Computed values

* orthorhombic Na2Co2Ca3BaN2 (Fmmm): PBEsol+DMFT maximum long-time d-shell magnetic moment in the paramagnetic phase 0.281 μ_B, largest equal-time local magnetic moment of any d shell 1.455 μ_B, mass enhancement m*/m 1.306
* TiTaRu2 (Cmmm), Hf substituting for Ti (site 2 of 2), 1 in 6: PBEsol+DMFT maximum long-time d-shell magnetic moment in the paramagnetic phase 0.120 μ_B, largest equal-time local magnetic moment of any d shell 1.565 μ_B
* Co3Fe4, (001) surface slab, ~10 Å thick ({100} of the parent cubic lattice), outermost Fe replaced by Ru: PBEsol+DMFT maximum long-time d-shell magnetic moment in the paramagnetic phase 2.351 μ_B, largest equal-time local magnetic moment of any d shell 2.634 μ_B
* hexagonal Ni2AsSe2 (P63/mmc), nanosheet, layer number N = 1: PBEsol+DMFT maximum long-time d-shell magnetic moment in the paramagnetic phase 0.063 μ_B, largest equal-time local magnetic moment of any d shell 1.041 μ_B, mass enhancement m*/m 1.165
* alpha-tin (Fd-3m), substitutional iron impurity, 12.5% Fe doping: PBEsol+DMFT maximum long-time d-shell magnetic moment in the paramagnetic phase 2.670 μ_B, largest equal-time local magnetic moment of any d shell 2.817 μ_B
* Mg2Zr2PdAuIn2 (P-4m2): PBEsol+DMFT maximum long-time d-shell magnetic moment in the paramagnetic phase 0.000 μ_B, largest equal-time local magnetic moment of any d shell 0.702 μ_B, mass enhancement m*/m 1.004
* VSiTe (P4/nmm), I substituting for Te, 1 in 8: PBEsol+DMFT maximum long-time d-shell magnetic moment in the paramagnetic phase 0.455 μ_B, largest equal-time local magnetic moment of any d shell 1.952 μ_B
* tetragonal Rh2FeS4 (I41/amd), chromium-for-iron substitution, substituted fraction x = 1/4: PBEsol+DMFT maximum long-time d-shell magnetic moment in the paramagnetic phase 3.067 μ_B, largest equal-time local magnetic moment of any d shell 3.404 μ_B
* monoclinic Hf2Cr2C3 (C2/m), (0 0 1) surface, 9.7-Å-thick slab: PBEsol+DMFT maximum long-time d-shell magnetic moment in the paramagnetic phase 1.204 μ_B, largest equal-time local magnetic moment of any d shell 2.211 μ_B
* monoclinic Ni3Co8 (C2/m): PBEsol+DMFT maximum long-time d-shell magnetic moment in the paramagnetic phase 0.936 μ_B, largest equal-time local magnetic moment of any d shell 1.661 μ_B, mass enhancement m*/m 2.508
* tetragonal Co3Fe2Mn2 (I4/mmm), (0 0 1) surface, 9.9-Å-thick slab: PBEsol+DMFT maximum long-time d-shell magnetic moment in the paramagnetic phase 3.902 μ_B, largest equal-time local magnetic moment of any d shell 3.992 μ_B
* 6H-FeBaO3: PBEsol+DMFT maximum long-time d-shell magnetic moment in the paramagnetic phase 4.425 μ_B, largest equal-time local magnetic moment of any d shell 4.489 μ_B
* trigonal In2VZr3C2 (P3m1): PBEsol+DMFT maximum long-time d-shell magnetic moment in the paramagnetic phase 0.388 μ_B, largest equal-time local magnetic moment of any d shell 1.885 μ_B
* stannite-type HgCu2SiTe4, palladium-for-mercury substitution, substituted fraction x = 1/4: PBEsol+DMFT maximum long-time d-shell magnetic moment in the paramagnetic phase 0.042 μ_B, largest equal-time local magnetic moment of any d shell 0.479 μ_B
* tetragonal VTaSi2As2 (P4mm): PBEsol+DMFT maximum long-time d-shell magnetic moment in the paramagnetic phase 0.109 μ_B, largest equal-time local magnetic moment of any d shell 1.793 μ_B
* rhombohedral IGZO (R3m), chromium-for-indium substitution, substituted fraction x = 1/4: PBEsol+DMFT maximum long-time d-shell magnetic moment in the paramagnetic phase 2.972 μ_B, largest equal-time local magnetic moment of any d shell 3.098 μ_B
* tetragonal Ni8MoV (P4/m): PBEsol+DMFT maximum long-time d-shell magnetic moment in the paramagnetic phase 0.211 μ_B, largest equal-time local magnetic moment of any d shell 1.903 μ_B, mass enhancement m*/m 1.502
* tetragonal Fe2VNb (P4/mmm), (1 1 0) surface, 3.9-Å-thick slab: PBEsol+DMFT maximum long-time d-shell magnetic moment in the paramagnetic phase 0.549 μ_B, largest equal-time local magnetic moment of any d shell 1.927 μ_B, mass enhancement m*/m 1.587
* cubic InFe4Ta (F-43m), neutral tantalum-on-iron antisite defect, 24-atom supercell: PBEsol+DMFT maximum long-time d-shell magnetic moment in the paramagnetic phase 0.953 μ_B, largest equal-time local magnetic moment of any d shell 1.980 μ_B
* pyrite palladium diselenide: PBEsol+DMFT maximum long-time d-shell magnetic moment in the paramagnetic phase 0.079 μ_B, largest equal-time local magnetic moment of any d shell 0.895 μ_B, mass enhancement m*/m 1.087
* L12 Ni3Pt, tungsten-for-platinum substitution, substituted fraction x = 1/8: PBEsol+DMFT maximum long-time d-shell magnetic moment in the paramagnetic phase 0.289 μ_B, largest equal-time local magnetic moment of any d shell 1.053 μ_B
* cubic iron (Fm-3m), (1 1 1) surface, 7.9-Å-thick slab: PBEsol+DMFT maximum long-time d-shell magnetic moment in the paramagnetic phase 1.186 μ_B, largest equal-time local magnetic moment of any d shell 2.157 μ_B, mass enhancement m*/m 2.356
* Fe6GaGe (P4/mmm): PBEsol+DMFT maximum long-time d-shell magnetic moment in the paramagnetic phase 2.346 μ_B, largest equal-time local magnetic moment of any d shell 2.617 μ_B
* triclinic Nb2Cu3O8 (P-1), rhodium-for-niobium substitution, substituted fraction x = 1/4: PBEsol+DMFT (remark: not the ground state; doubtful: the run may have ended in a false, metastable or unconverged electronic or spin state) maximum long-time d-shell magnetic moment in the paramagnetic phase 0.891 μ_B
* TaTi4C5 (I4/m), Si substituting for C (next to 2 Ta and 4 Ti), 1 in 15: PBEsol+DMFT maximum long-time d-shell magnetic moment in the paramagnetic phase 0.048 μ_B, largest equal-time local magnetic moment of any d shell 1.516 μ_B
* tetragonal FeMnScB2 (I-4m2): PBEsol+DMFT maximum long-time d-shell magnetic moment in the paramagnetic phase 1.170 μ_B, largest equal-time local magnetic moment of any d shell 2.215 μ_B
* triclinic SnMnF6 (P-1), copper-for-manganese substitution, substituted fraction x = 1/4: PBEsol+DMFT maximum long-time d-shell magnetic moment in the paramagnetic phase 4.911 μ_B, largest equal-time local magnetic moment of any d shell 4.920 μ_B
* rhombohedral MnPbMg2O6 (R3): PBEsol+DMFT maximum long-time d-shell magnetic moment in the paramagnetic phase 2.977 μ_B, largest equal-time local magnetic moment of any d shell 3.184 μ_B
* Co4NiIn5 (P4/mmm), (110) surface, 4.4 Å film: PBEsol+DMFT maximum long-time d-shell magnetic moment in the paramagnetic phase 1.272 μ_B, largest equal-time local magnetic moment of any d shell 1.716 μ_B, mass enhancement m*/m 3.634
* beta-tin telluride, palladium-for-tin substitution, substituted fraction x = 1/16: PBEsol+DMFT maximum long-time d-shell magnetic moment in the paramagnetic phase 0.057 μ_B, largest equal-time local magnetic moment of any d shell 0.511 μ_B
* tetragonal Al2CuNi3 (P4/mmm), (1 1 0) surface, 4.1-Å-thick slab: PBEsol+DMFT maximum long-time d-shell magnetic moment in the paramagnetic phase 0.055 μ_B, largest equal-time local magnetic moment of any d shell 0.961 μ_B, mass enhancement m*/m 1.261
* cubic CoRhHfSc (F-43m), gold-for-rhodium substitution, substituted fraction x = 1/8: PBEsol+DMFT maximum long-time d-shell magnetic moment in the paramagnetic phase 0.552 μ_B, largest equal-time local magnetic moment of any d shell 1.501 μ_B